At the HSE06 on r2SCAN geometries level, an O atom (bonded to 2 Ga and 1 Zn; 2.99 Å from the defect) at an O vacancy with one H 3.6 Å away (charge -1; as H on metal; the missing O was bonded to 2 Ga and 1 Zn; the metals nearest to the vacant site are Ga at 1.5 Å, Ga at 1.6 Å, Zn at 2.1 Å, Ga at 3.2 Å and Ga at 3.2 Å) in amorphous oxide of Ga and Zn in the atomic ratio 2:1 (remark: such values missed their lab check; a learned potential made the glass; metals trap two of the electrons; includes a lasting rearrangement of the glass) shows a quadrupole coupling C_Q of ¹⁷O of 4.95 MHz.

At the r2SCAN+rVV10 level, the ligand transfer F* + PCl3 → Cl* + PFCl2, which hands Cl to a top Hf atom (originally bonded to 5 F and 3 O) on fluorine-terminated m-HfO<sub>2</sub>(-111) with a F surface density of 18.3 nm⁻² (surface area of 1.31 nm² per cell) (remark: not checked against measurements; the starting site has a lower form; the surface is metastable, as it has a lower form) shows an adsorption energy before reaction (negative if bound) of -0.56 eV, a reaction energy (from the separated reactants to the adsorbed products, before desorption) of 0.14 eV and a reaction energy (from the separated reactants to the separated products, in the surface's lowest form found) of 0.12 eV.

According to r²SCAN, a Ga atom (neighbours O at 1.84, 1.89, 1.91 and 2.02 Å; nearest metal Ga at 3.15 Å; 5.85 Å from the defect) at an O vacancy holding one H (charge 0; as H on metal; the missing O was bonded to 1 In and 2 Ga; nearest metals Ga at 1.9 Å, In at 2.2 Å, Ga at 2.3 Å, Ga at 3.1 Å and Ga at 3.5 Å) in amorphous In-Ga oxide (In:Ga = 1:5) (remark: a learned potential made the glass; this form is never the stable one in HSE06) has a net s spin on the atom (in its PAW sphere) of 0.006 electrons, a net p spin on the atom (in its PAW sphere) of 0.005 electrons and a net d spin on the atom (in its PAW sphere) of 0.001 electrons.

According to r2SCAN+rVV10, a surface C atom (bonded to 3 H, and to Si of the adsorbate; 2.0 Å below the adsorbate-free surface's top heavy atom) beside reacted SiF2 (turned into CH3F2Si (with CH3 from the slab, on Si)) on silylated SiO<sub>2</sub> (α-cristobalite, (101) face) with 2.4 –OSi(CH₃)₃ and 2.4 residual OH per nm² (adsorbed at a surface density of 0.61 × 10¹⁴ per cm²) (remark: one of several forms of this termination; other products may be lower) has a bond length C-H of 1.09 Å and a bond length C-Si (to the adsorbate) of 1.84 Å.